Task: estimate the r2SCAN+rVV10 result for monoclinic red lead (No. 14).
Answer: average bond length from Pb to its 3 closest atoms 2.198 Å